Calculated properties

* Li3P11 [Cm, #8]: r2SCAN Bader partial charge averaged over Li sites 0.88 e, Bader partial charge averaged over P sites -0.24 e
* Mn2HfSnO6 [R3, #146]: r2SCAN+U Bader partial charge averaged over Mn sites 1.52 e, Bader partial charge averaged over Hf sites 2.71 e, Bader partial charge averaged over Sn sites 2.58 e, Bader partial charge averaged over O sites -1.39 e
* Ca8As5Se [I-4, #82]: r2SCAN+rVV10 Bader partial charge averaged over Ca sites 1.40 e, Bader partial charge averaged over As sites -1.93 e, Bader partial charge averaged over Se sites -1.54 e
* AgCrO3F [C2/m, #12]: r2SCAN Bader partial charge averaged over Ag sites 0.88 e, Bader partial charge averaged over Cr sites 2.21 e, Bader partial charge averaged over O sites -0.82 e, Bader partial charge averaged over F sites -0.63 e
* Sr4CrTa3O12 [Im-3m, #229]: r2SCAN+U Bader partial charge averaged over Sr sites 1.63 e, Bader partial charge averaged over Cr sites 1.85 e, Bader partial charge averaged over Ta sites 2.74 e, Bader partial charge averaged over O sites -1.38 e
* Au3Ge2Sb2 [P-1, #2]: r2SCAN Bader partial charge averaged over Au sites -0.53 e, Bader partial charge averaged over Ge sites 0.47 e, Bader partial charge averaged over Sb sites 0.32 e
* Sr8TlIn2 [C2/m, #12]: r2SCAN Bader partial charge averaged over Sr sites 1.11 e, Bader partial charge averaged over Tl sites -3.00 e, Bader partial charge averaged over In sites -2.93 e
* V4GaSnC2 [P-6m2, #187]: r2SCAN Bader partial charge averaged over V sites 1.23 e, Bader partial charge averaged over Ga sites -0.65 e, Bader partial charge averaged over Sn sites -0.61 e, Bader partial charge averaged over C sites -1.82 e
* Cr2Ni9Sn [P4/mmm, #123]: r2SCAN Bader partial charge averaged over Cr sites 0.85 e, Bader partial charge averaged over Ni sites -0.25 e, Bader partial charge averaged over Sn sites 0.57 e
* LiY2Ir [Fm-3m, #225]: r2SCAN Bader partial charge averaged over Li sites 0.81 e, Bader partial charge averaged over Y sites 1.40 e, Bader partial charge averaged over Ir sites -3.60 e
* LuB6O9(OH)3 [R3c, #161]: r2SCAN Bader partial charge averaged over Lu sites 2.32 e, Bader partial charge averaged over H sites 0.64 e, Bader partial charge averaged over B sites 2.44 e, Bader partial charge averaged over O sites -1.57 e
* LaOsGe3 [I4mm]: r2SCAN Bader partial charge averaged over La sites 1.59 e, Bader partial charge averaged over Os sites -1.03 e, Bader partial charge averaged over Ge sites -0.19 e